Compound, Symmetry, Case, Functional, Result, experimental value
CaAgGe, #189, (0001) plane strained biaxially by +1.5%, DFT-r2SCAN, unit-cell edge length a 7.185 Å; lattice parameter c 4.389 Å; volumetric mass density 5.600 g/cm^3; mean nearest-neighbor separation 2.881 Å; shortest bond length from Ag to its first coordination sphere 2.789 Å; longest Ag bond length in the first coordination shell 3.449 Å, -
Ba2LaTaO6, #12, (001) plane strained biaxially by -2%, DFT-PBEsol, CBM effective mass 0.74 m0, -
ThGa2, I41/amd, +0.8% biaxial strain in the (001) plane, DFT-PBEsol, lowest q = 0 optical phonon frequency ν_opt (minus sign if imaginary) 54.05 cm^-1, -
Ga4Al4N3As5, Pm, -, MACE-MPA-0 (machine-learned potential), mean atomic volume 18.1 Å³/atom, -
In3Ga3AlSb7, #160, -, DFT-PBE, formation energy per atom -0.13 eV per atom, -
ordered Sn0.125Ge0.875, #8, shear strain of +2.25% between the [010] and [100] directions, GFN1-xTB (tight binding), density of states N(E) averaged over approximately EF ± 0.2 eV 0.028 states/eV per atom; strain energy 1.101 meV per atom; τ 0.615 GPa, -
beta-quartz SiO2, -, -, DFT-PBE, CBM effective mass 0.52 m0, "SiO2 (amorphous): electron mass = 0.5 m_e (film, tunnelling effective mass, thermally grown thin oxide, Fowler-Nordheim tunnelling)"
V2Se5, #139, -, DFT-PBEsol, volumetric mass density 3.522 g/cm^3; mean nearest-neighbor separation 2.303 Å; unit-cell edge length a 6.386 Å; lattice parameter c 11.49 Å; average Se-site bond length (2 nearest neighbors) 2.323 Å, -